Simulation summary

## Sn2GeW3O15 [Cm]
DFT-r2SCAN results
electron effective mass: 1.66 m₀

## BiSbSeTe2 [P2/m]
r2SCAN+D3(BJ) results
electron effective mass: 0.10 m₀

## ZnMgSi2O6 [C2/c]
DFT-PBE results
electron effective mass: 0.46 m₀

## In2SeS [P3m1]
PBE+D3(BJ) results
electron effective mass: 0.10 m₀

## Ge3SnSi2N8 [Pm]
vdW-DF-C09 results
electron effective mass: 0.30 m₀

## Y3NbO7 [Cmcm]
DFT-PBEsol results
electron effective mass: 0.98 m₀

## BiScO2S [Cmcm]
DFT-r2SCAN results
electron effective mass: 0.57 m₀

## SnTiPb2O6 [I4mm]
DFT-PBE results
electron effective mass: 0.73 m₀

## Rb2FCl [P4/mbm]
DFT-PBEsol results
electron effective mass: 0.44 m₀

## HfGeSn4N8 [Pm]
DFT-r2SCAN results
electron effective mass: 0.19 m₀

## SnGeSi6O16 [C2]
DFT-r2SCAN results
electron effective mass: 0.85 m₀

## Bi2MnTe4 [R-3m], 2D form, 1-layer-thick film
PBE+D3(BJ) results
electron effective mass: 0.71 m₀

## Sc3PO7 [R3m]
DFT-PBEsol results
remark: doubtful
electron effective mass: 4.63 m₀

## InScYN3 [P3m1]
DFT-PBE results
electron effective mass: 0.46 m₀

## MoWSSe3 [Pmn21]
DFT (LDA) results
remark: doubtful
electron effective mass: 0.50 m₀

## Cr2Cl3Br3, 2D form
DFT-r2SCAN results
remark: doubtful
electron effective mass: 7.46 m₀

## In2GaAl3SbAs5 [Cm]
DFT-r2SCAN results
electron effective mass: 0.08 m₀

## GaInTe2 [Pm], 2D form, 1-layer-thick film
PBE+D3(BJ) results
electron effective mass: 0.29 m₀

## Zr2SrBaO6 [Cmcm]
DFT-PBE results
electron effective mass: 0.61 m₀

## PbSnCs4Cl12 [P4/mmm]
PBE+D3(BJ) results
electron effective mass: 0.66 m₀

## GaAgBr4 [C2/m], 2D form, N = 2 layers
PBE+D3(BJ) results
electron effective mass: 0.50 m₀

## Sc2BaB2O7 [R32]
DFT-PBE results
electron effective mass: 0.63 m₀

## AlIn5P2As3Sb [P1]
DFT-r2SCAN results
electron effective mass: 0.06 m₀

## ZnSiO3 [C2/m]
DFT-r2SCAN results
electron effective mass: 0.35 m₀